Computed values

potassium magnesium phosphate (KMgPO₄) [P6₃], (112̄0) slab by DFT (PBEsol) → ionization potential (IP) 4.62 eV